{"formula": "trigonal Zr3Se4Te2", "sg": "P-3m1", "xc": "r2SCAN+D3(BJ)", "density of states within about 0.2 eV of the Fermi level [states/eV per atom]": 0.144}